Calculated properties

| Compound | Space group | Case | Method | Result |
|---|---|---|---|---|
| YRhMoO$_6$ | Pna2$_1$, #33 | (310)-oriented surface, on: cation | DFT-r2SCAN | energy change upon H$_2$O adsorption on a metal or metalloid ion -1.58 eV; energy change upon NH$_3$ adsorption on a metal or metalloid ion -2.15 eV; cation-site adsorption energy of H$_2$O relative to that of NH$_3$ 0.57 eV |
| Hf$_8$Ga$_3$Ge$_{11}$BiTe | Amm2, #38 | - | DFT-r2SCAN | shear modulus 73 GPa; Young's modulus 179 GPa |
| Co4(HPO2Cl)(H2PO2)3Cl4·4H2O | P1 | - | r²SCAN+U+rVV10 | mass per unit volume 2.54 g/cm^3; E$_{hull}$ (compound itself excluded from the hull) 36 meV per atom |
| monoclinic InSe | - | - | r²SCAN+rVV10 | net magnetization 0.00 μB per atom |
| LaPrHo$_2$Sb$_2$Se$_2$ | I4/mmm, #139 | - | DFT-r2SCAN | mass per unit volume 7.28 g/cm^3; E$_{hull}$ (compound itself excluded from the hull) 29 meV per atom; electronic DOS g(E$_F$) 0.35 per eV per atom |
| Li$_7$SrCo$_{10}$Al$_{12}$ | Amm2, #38 | - | DFT-r2SCAN | average surface energy γ$_{avg}$ of the Wulff particle 0.66 J m⁻²; area fraction of the dominant facet family in the Wulff shape 68 %; flatness of the Wulff polyhedron 4.41; elongation of the equilibrium morphology 1; nanoparticle formation energy (size 5 nm) -0.236 eV/atom |
| Ni$_7$Ir$_3$ | C2/m, #12 | - | DFT-r2SCAN | heat of formation 0.04 eV/atom |
| ZrAuGa | F-43m | - | DFT-r2SCAN | volume 20.5 Å3/atom |
| Sc2MgN | R-3m | (01-18) surface | DFT-r2SCAN | specific surface energy 1.14 J m⁻² |
| pyrochlore Eu$_2$Hf$_2$O$_7$ | - | - | DFT-HSE06 | calculated minimum direct energy gap 3.02 eV; mass per unit volume 8.74 g/cm^3; E$_{hull}$ (compound itself excluded from the hull) -28 meV per atom |
| C$_3$S$_2$ | Cmce, #64 | - | r²SCAN+rVV10 | volume 20.5 Å3/atom |
| Cr3Si-type Mo$_3$Sn | - | - | DFT-PBEsol | heat of formation 0.02 eV/atom |